Relaxed structures from a DFT study of the reaction MoO2Br2* → MoO2Br* + Br* on Si-terminated tetragonal MoSi2(112) precovered with 6.5 CH3 per nm²

They can include metastable forms and reference structures, such as a clean host or a free molecule. Learned potentials proposed many of the starting structures, and made any amorphous part.

A slab (C8H24Mo24Si60), relaxed in rev-vdW-DF2 with the first 48 atoms held:
116
Lattice="12.8556 0 0 -3.222 9.6417 0 0 0 25" pbc="T T F"
Si 3.178 3.18 6
Si 9.606 3.18 6
Si -0.039 6.394 6
Si 6.389 6.394 6
Si 3.172 9.608 6
Si 9.6 9.608 6
Si 5.609 2.397 6.673
Si 12.036 2.397 6.673
Si 2.392 5.611 6.673
Si 8.82 5.611 6.673
Si -0.825 8.825 6.673
Si 5.603 8.825 6.673
Mo 1.581 1.583 7.321
Mo 8.009 1.583 7.321
Mo 4.793 4.797 7.321
Mo 11.22 4.797 7.321
Mo 1.576 8.011 7.321
Mo 8.004 8.011 7.321
Si 3.982 0.769 7.968
Si 10.41 0.769 7.968
Si 0.765 3.983 7.968
Si 7.193 3.983 7.968
Si 3.977 7.197 7.968
Si 10.404 7.197 7.968
Si 3.196 3.199 8.641
Si 9.624 3.199 8.641
Si -0.02 6.413 8.641
Si 6.407 6.413 8.641
Si 3.191 9.627 8.641
Si 9.619 9.627 8.641
Mo 5.597 2.385 9.289
Mo 12.024 2.385 9.289
Mo 2.38 5.599 9.289
Mo 8.808 5.599 9.289
Mo -0.836 8.813 9.289
Mo 5.591 8.813 9.289
Si 1.57 1.571 9.937
Si 7.997 1.571 9.937
Si 4.781 4.785 9.937
Si 11.209 4.785 9.937
Si 1.564 7.999 9.937
Si 7.992 7.999 9.937
Si 4 0.787 10.609
Si 10.428 0.787 10.609
Si 0.784 4.001 10.609
Si 7.212 4.001 10.609
Si 3.995 7.215 10.609
Si 10.423 7.215 10.609
Mo 3.193 3.184 11.242
Mo -0.038 6.411 11.22
Mo 3.199 9.632 11.245
Mo 9.602 9.621 11.208
Mo 9.636 3.189 11.292
Mo 6.412 6.42 11.254
Si 5.62 2.399 11.845
Si 2.365 5.626 11.873
Si 8.828 5.628 11.879
Si -0.865 8.817 11.902
Si 5.614 8.835 11.884
Si 12.03 2.386 11.959
Si 1.654 1.529 12.634
Si 8.009 1.562 12.722
Si -1.568 4.85 12.731
Si 8.049 8.071 12.663
Si 4.757 4.803 12.755
Si 1.538 7.969 12.777
Mo 4.048 0.79 13.137
Mo 0.837 4.016 13.102
Mo 7.197 4.026 13.128
Mo 3.985 7.216 13.107
Mo 10.444 0.761 13.229
Mo 10.422 7.245 13.156
Si 3.164 3.184 13.821
Si 9.512 3.357 13.796
Si 6.389 6.41 13.806
Si 3.197 9.567 13.816
Si 5.595 2.472 14.303
Si 0.064 1.949 14.448
Si -0.203 6.141 14.362
Si -0.569 8.645 14.443
Si 2.381 5.707 14.466
Si 8.731 5.736 14.539
Si 5.615 8.744 14.496
Si 9.374 9.219 14.458
H 10.288 1.187 15.229
C 9.968 2.285 15.306
H 9.016 2.222 15.861
H 10.731 2.756 15.94
H -1.319 4.791 16.148
C -0.769 5.742 16.163
C 0.378 2.308 16.312
C 2.716 5.625 16.349
H 8.351 7.947 16.33
C 8.929 8.878 16.295
C -0.282 9.001 16.307
H 1.459 2.13 16.448
C 8.568 5.473 16.443
C 5.409 8.757 16.398
H 2.8 0.434 16.49
H 0.189 3.361 16.549
H 3.801 5.492 16.491
H -1.451 6.512 16.542
H 0.777 8.769 16.515
H 11.537 0.027 16.748
H 8.667 4.402 16.677
H 4.509 8.178 16.655
H 8.505 0.139 16.784
H 2.188 4.798 16.845
H 7.567 5.788 16.775
H 2.426 6.576 16.826
H 0.074 5.651 16.864
H 6.275 8.305 16.902
H 9.827 8.74 16.915
H -0.165 1.67 17.02
H 9.323 6.023 17.018
H -0.91 8.43 17.003
